DFT results

Within SOGGA, MnFe14Si (Cmmm) (+1.5% uniaxial strain along [100]) is found to have a computed band gap of 0.0 eV. Al2NbVO8 (Pmma) (+1.2% biaxial strain in the (001) plane) was studied in HSE06 hybrid DFT, where its computed band gap equals 4.6 eV. C2Cl4N3P (Cmcm) (+1% biaxial strain in the (001) plane, other dimensions held) was studied in rev-vdW-DF2, where its computed band gap equals 3.6 eV. FeCo3B4 (Pm) (-2.25% uniaxial strain along [010], other dimensions held) was studied in PBEsol+DMFT, where its computed band gap equals 0.0 eV. Hg5SnSe4Te2 (Pmm2) was studied in r2SCAN meta-GGA, where its computed band gap equals 0.0 eV. Within HSE12s, FeCo3Si2 (C2/m) is found to have a computed band gap of 0.0 eV. In experiments on HfO2 (phase not stated), the band gap is 6.0 eV. Within RS-DDH, ferroelectric orthorhombic HfO2 is found to have a computed band gap of 6.4 eV. Hf2CAs (P63/mmc) (-1% biaxial strain in the (0001) plane) was studied in HSE06 hybrid DFT, where its computed band gap equals 0.0 eV. Within HSE06+D3(BJ), Sb3AsS6 (P2_1/m) is found to have a computed band gap of 0.7 eV. TiMo (Pmmn) was studied in HSE06 hybrid DFT, where its computed band gap equals 0.0 eV. Sc4AsTe4 (C2/m) was studied in HSEsol, where its computed band gap equals 0.0 eV. MgCd2SSe2 (Cmc21) was studied in r²SCANh, where its computed band gap equals 2.6 eV. Mg2Cd3ZnS6 (P2/m) was studied in HSE06@PBE, where its computed band gap equals 1.1 eV. Within HSE06 hybrid DFT, Ti8MnWCo2 (C2/m) (+1.5% shear strain between [100] and [010]) is found to have a computed band gap of 0.0 eV. Within HSE06 hybrid DFT, MgLa3O (Pm-3m) (+1% uniaxial strain along [001]) is found to have a computed band gap of 0.0 eV. In3GaAl2Sb5P (Cm) was studied in PBEsol0, where its computed band gap equals 1.4 eV. ordered Si0.5Sn0.5 (I-4) (+0.8% biaxial strain in the (001) plane) was studied in HSE06 hybrid DFT, where its computed band gap equals 1.0 eV. Within B3LYP, Pb2BeCd3Se6 (P3m1) is found to have a computed band gap of 1.8 eV. ordered Ta0.5Nb0.5C (P2/m) (P2/m order) was studied in GGA-PBEsol, where its computed band gap equals 0.0 eV. HfPd6Ag (Cmmm) (Cmmm order) was studied in GGA-PBEsol (remark: doubtful: it relaxed to a cell whose proportions differ from the given one's by over 8%), where its computed band gap equals 0.0 eV. An ultrathin sheet of Re2MoS6 was studied in DFT-LDA, where its computed band gap equals 0.0 eV. Within N12-SX, C5FeO5 (C2/c) (at 6 GPa) is found to have a computed band gap of 4.7 eV. LiMgPtSb (F-43m) was studied in HSE06 hybrid DFT, where its computed band gap equals 0.0 eV. Within GGA-PBEsol, LaNbVSi2C (P4/mmm) is found to have a computed band gap of 0.0 eV.